Calculated properties

PBEsol gives Pb5SnSe6 (space group P-31m, No. 162) a min. optical phonon freq. at Γ (imag. as negative) of -28.90 cm⁻¹.
HSE06 predicts that Mo3N (space group P6322, No. 182) (keeping the Ti3N lattice) has a min. optical phonon freq. at Γ (imag. as negative) of 71.53 cm⁻¹.
r²SCAN gives stannite ZnAg2GeS4 a min. optical phonon freq. at Γ (imag. as negative) of 46.64 cm⁻¹.
r²SCAN gives HgCa2SSe2 (space group Cmc21, No. 36) a min. optical phonon freq. at Γ (imag. as negative) of 31.69 cm⁻¹, a direction-averaged optical dielectric constant of 5.158 and an isotropically averaged refractive index n(λ → ∞) of 2.271.
MACE-MPA-0 (machine-learned potential) gives ZnAgCuSiSTe3 (space group P1, No. 1) (-0.8% equibiaxial strain in (001)) a min. optical phonon freq. at Γ (imag. as negative) of 45.21 cm⁻¹.
BEEF-vdW predicts that hcp Ni (space group P63/mmc) has a min. optical phonon freq. at Γ (imag. as negative) of 125.0 cm⁻¹.
PBEsol gives Al4CdP4Se (space group R3m, No. 160) a min. optical phonon freq. at Γ (imag. as negative) of 39.04 cm⁻¹, a direction-averaged optical dielectric constant of 8.209, an isotropically averaged refractive index n(λ → ∞) of 2.865 and an optical birefringence (extraordinary minus ordinary) of 0.070.
r²SCAN predicts that Al4PdNiRu4 (space group Amm2, No. 38) (-1.5% [001] uniaxial strain, lateral dimensions fixed) has a min. optical phonon freq. at Γ (imag. as negative) of -41.37 cm⁻¹.